bare W(110), reaction C8H18O3P* + H2O → OctPO3H2 + OH* at a full inhibitor layer of octylphosphonic acid (bound by OctPO3H2 → PC8H18O3* + ½ H2; 5.4 per nm²), 1.48 nm² cell, gas at 10 Pa by transition-state theory on r2SCAN+rVV10 (remark: this method missed its lab check on layers' densities and losses; with estimated vibrations) => log10(A / s⁻¹) for the reaction from the adsorbed state at 250 °C 13.4, log10 of the surface reaction rate constant relative to the adsorbed state, k in s⁻¹, T = 250 °C 7.6
hydroxylated wurtzite ZnO(0001), with 5.6 bridging OH per nm², reaction Ru(EtCp)2 → Ru(EtCp)* + EtCp* (Ru(EtCp)2 = bis(ethylcyclopentadienyl)ruthenium) at a full inhibitor layer of aniline (bound by aniline + OH* → C6H6N* + H2O; 4.9 per nm²), less one molecule per cell,, 1.44 nm² cell, gas at 10 Pa by transition-state theory on r2SCAN+rVV10 (remark: not checked against measurements; a structure isn't fully relaxed; a surface atom is drawn up, over an unknown barrier; from a constrained structure, not a true saddle; the polar slab has an unscreened field; with estimated vibrations) => log10(A / s⁻¹) for the reaction from the adsorbed state at 250 °C 13.6, log10 of the surface reaction rate constant relative to the adsorbed state, k in s⁻¹, T = 250 °C -71.2
wurtzite CoO(0001) with 5.7 bridging OH per nm² (a model of cobalt's native oxide), reaction O-H* + HfCp2Me2 → O-Hf(C5H5)Me2* + CpH (HfCp2Me2 = bis(cyclopentadienyl)dimethylhafnium), 1.40 nm² cell, gas at 10 Pa by transition-state theory on r2SCAN+rVV10 (remark: this method missed its lab check on sticking probabilities; a lower path may exist; with estimated vibrations) => log10(A / s⁻¹) for the reaction from the adsorbed state at 250 °C 12.3, log10 of the surface reaction rate constant relative to the adsorbed state, k in s⁻¹, T = 250 °C 4.1
disordered RuO2 layer on Ru(0001), with 3.8 OH per nm² (a model of ruthenium's native oxide), reaction Ru(EtCp)2 → Ru(EtCp)* + EtCp* (Ru(EtCp)2 = bis(ethylcyclopentadienyl)ruthenium), 1.57 nm² cell, gas at 10 Pa by transition-state theory on r2SCAN+rVV10 (remark: this method missed its lab check on sticking probabilities; a lower path may exist; one patch of a glass that a learned potential made; the saddle covers only part of the step; with estimated vibrations) => log10(A / s⁻¹) for the reaction from the adsorbed state at 250 °C 11.8, log10 of the surface reaction rate constant relative to the adsorbed state, k in s⁻¹, T = 250 °C -2.3
clean Cu(111) surface, reaction [C5H7O2]* + Ru(chd)(CO)3 → [C5H7O2]Ru(chd)(CO)2* + CO (Ru(chd)(CO)3 = tricarbonyl(1,3-cyclohexadiene)ruthenium) at a full inhibitor layer of acetylacetone (enol) (bound by Hacac → C5H7O2* + ½ H2; 2.7 per nm²), surface cell area 1.48 nm², p = 10 Pa by transition-state theory on r2SCAN+rVV10 (remark: not checked against measurements; a structure isn't fully relaxed; from a constrained structure, not a true saddle; with estimated vibrations) => log10(A / s⁻¹) for the reaction from the adsorbed state at 250 °C 14.1, log10 of the surface reaction rate constant relative to the adsorbed state, k in s⁻¹, T = 250 °C -6.4
clean Ru(0001) surface, reaction [C6H6N]* + Si(OH)(OtBu)3 → OH* + [C6H6N]Si(OtBu)3* (Si(OH)(OtBu)3 = tris(tert-butoxy)(hydroxy)silane) at a full inhibitor layer of aniline (bound by aniline → C6H6N* + ½ H2; 1.9 per nm²), surface cell area 1.57 nm², p = 10 Pa by transition-state theory on r2SCAN+rVV10 (remark: not checked against measurements; an unconfirmed saddle; with estimated vibrations) => log10(A / s⁻¹) for the reaction from the adsorbed state at 250 °C 13.5, log10 of the surface reaction rate constant relative to the adsorbed state, k in s⁻¹, T = 250 °C 2.0
methylated a-SiO2 slab modeling SiOCH, bearing 2.8 Si-CH3 groups and 1.4 OH groups per nm², reaction O-[C3H9Si]* + Cu(dmap)2 → O-Cu(dmap)* + [C3H9Si]dmap (Cu(dmap)2 = bis(1-dimethylamino-2-propoxo)copper) at a full inhibitor layer of (dimethylamino)trimethylsilane (bound by SiMe3(NMe2) + H* → SiC3H9* + C2H7N; 0.7 per nm²), surface cell area 1.45 nm², p = 10 Pa by transition-state theory on r2SCAN+rVV10 (remark: not checked against measurements; one patch of a glass that a learned potential made; the slab may have a lower form; with estimated vibrations) => log10(A / s⁻¹) for the reaction from the adsorbed state at 250 °C 12.3, log10 of the surface reaction rate constant relative to the adsorbed state, k in s⁻¹, T = 250 °C -2.0
a-HfO2 with an OH site density of 6.7 sites/nm², reaction O-H* + HfCl4 → O-HfCl3* + HCl at a full inhibitor layer of hexafluoroacetylacetone (enol) (bound by Hhfac + OH* → C5HO2F6* + H2O; 2.5 per nm²), surface cell area 1.19 nm², p = 10 Pa by transition-state theory on r2SCAN+rVV10 (remark: not checked against measurements; from a constrained structure, not a true saddle; one patch of a glass that a learned potential made; with estimated vibrations) => log10(A / s⁻¹) for the reaction from the adsorbed state at 250 °C 13.1